| Formula | Space group | System | Theory | Remark | Result | experiment |
|---|---|---|---|---|---|---|
| tetragonal scandium manganese lead silicide Sc₄Mn₄PbSi₃ | I4mm, No. 107 | - | MACE-MPA-0 (machine-learned potential) | - | energy of formation -0.43 eV/atom | - |
| monoclinic Ta₃NbV intermetallic | C2/m, No. 12 | (010)-oriented surface, 6.8 Å film | DFT-r2SCAN | - | density of states within about 0.2 eV of the Fermi level 1.327 states/eV per atom | - |
| rock-salt SrO | Fm3̄m, No. 225 | substitutional Ag impurity at the Sr site, 1 in 16 | DFT-HSE06 | doubtful | net spin moment of the cell 1 μB; largest spin moment on one atom 0.193 μB | - |
| rhombohedral Cu₁₇In₂ intermetallic | R3̄m, No. 166 | substitutional Pd impurity at the Cu site (14-fold site), 1 in 34 | DFT-HSE06 | - | density of states within about 0.4 eV of the Fermi level 0.256 states/eV per atom | - |
| Pb2TiNbO6 | P4/mmm | Bi substituting for Pb, 1 in 8 | OFR2 | doubtful: it includes the strain energy of another functional's geometry | substitution energy 1.88 eV | - |
| wurtzite CdO | - | - | DFT-PBEsol | - | lattice constant a 3.638 Å; lattice constant c 5.686 Å; density 6.544 g/cm³; mean distance to the nearest neighbour 2.192 Å; shortest distance between two atoms 2.192 Å | CdO (rock-salt, Fm-3m): density 8.15 g/cm³ |
| ZnMoN2 | P63mc | (11-20) surface, 5.8 Å film | r2SCAN+SOC | - | ionization energy 3.79 eV | - |
| NbTi2Te6 | C2/m | - | r2SCAN+D3(BJ) | - | volume 27.7 Å³/atom | - |
| hexagonal BaPdAg intermetallic | P6̄m2, No. 187 | - | DFT-r2SCAN | - | density of states within about 0.4 eV of the Fermi level 0.346 states/eV per atom | - |
| rhombohedral Sc₈Si₃Te₄Se | R3̄m, No. 166 | neutral Sc-site vacancy (next to 3 Si and 3 Te), 32-atom cell | DFT-r2SCAN | - | mean outward shift of the defect site's first shell of neighbours -0.033 Å; largest shift of a host atom 0.110 Å | - |
| trigonal tantalum chromium nitride TaCrN(101̄0) slab | P31m, No. 157 | 13.1 Å film | DFT-PBEsol | - | net moment 0.08 μB/atom | - |
| tetragonal Ca₅AuZn₄ intermetallic | P4/mmm, No. 123 | (110)-oriented surface, 10.2 Å film | DFT-HSE06 | doubtful: it includes the strain energy of another functional's geometry | surface energy 0.66 J/m2 | - |